## Al5CoNb in P4/mmm, No. 123
PBEsol+DMFT results
theoretical VBM–CBM gap: 0.00 eV

## WVNbTa(110) surface in F-43m, No. 216, d_slab = 9.0 Å
HSE06 results
theoretical VBM–CBM gap: 0.00 eV

## iron indium selenide (FeIn2Se4) in I-42m, No. 121, (101)-oriented surface, d_slab = 10.3 Å
HSE06 results
remark: doubtful: this k-mesh is coarse for a metal
VBM depth below vacuum: 6.27 eV

## VSe5, substitutional molybdenum impurity at the vanadium site in a sheet, 1-in-6 replacement
PBEsol results
remark: doubtful
density of states within about 0.4 eV of the Fermi energy: 0.368 states/eV per atom

## InCuAgSc in F-43m, No. 216
PET-MAD-S 1.6 (machine-learned potential) results
shear modulus (VRH average): 32.40 GPa
VRH Young's modulus: 86.09 GPa
C11: 101.3 GPa
C12: 74.86 GPa
C44: 58.09 GPa
VRH Poisson's ratio: 0.329

## Pt3PdTe3Se5 in R3, No. 146
r²SCAN results
density: 9.396 g/cm³
avg. NN distance r_NN: 2.611 Å
unit-cell edge length a: 8.949 Å
unit-cell parameter c: 11.23 Å
average distance from Se to its 4 nearest neighbors: 2.685 Å
average distance from Te to its 4 nearest neighbors: 2.701 Å

## Zn4Sc2YMg in R-3m, No. 166
PET-OMat-S (machine-learned potential) results
C44: 31.53 GPa
VRH Poisson's ratio: 0.275

## InB4N4P in R3m, No. 160, neutral nitrogen antisite on the phosphorus site, calculated in a cell of 40 atoms
HSE06 results
density of states within about 0.4 eV of the Fermi energy: 0.104 states/eV per atom

## ordered Zr0.2Ti0.8S2 in P-3m1, No. 164, neutral oxygen at an interstitial site, pure-element reservoirs, 45-atom supercell
rVV10 results
E_form: -1.11 eV

## AIS (AgInS2) in Pmn2_1, No. 31, (100)-oriented surface, d_slab = 8.2 Å
HSE06 results
E_vac − E_CBM: 4.32 eV

## LaCo2 in Fd-3m, Al substituting for Co, 1 in 16
SevenNet-l3i5 (machine-learned potential) results
substitution energy: -0.70 eV

## ordered Ga0.8Al0.2P0.8Sb0.2(010) surface in Cm, No. 8, d_slab = 7.9 Å
HSE06 results
avg. NN distance r_NN: 2.366 Å
extent of the slab's atomic coordinates along the surface normal: 6.977 Å
shortest interatomic contact: 2.313 Å

## CuRhIrBa in R3m, No. 160, neutral copper interstitial, pure-element reservoirs, 32-atom supercell
PBEsol results
remark: doubtful
E_form: 1.00 eV

## CdPbBr2I2 in C2/m, No. 12, two-dimensional structure, N = 2 layers
r2SCAN+D3(BJ) results
remark: doubtful
hole conductivity effective mass (directional harmonic mean): 0.752 m_0

## SbGaTe3 in P2_1/m, No. 11, two-dimensional structure, N = 2 layers
r2SCAN+D3(BJ) results
E_vac − E_CBM: 4.53 eV

## Zn4Pd5Pt4, (110) thin film, thickness: approx. 14 Å, indexing: ordered cell, substitution: Ir for outermost Pt
PBEsol results
magnetic moment: 0.08 μB/atom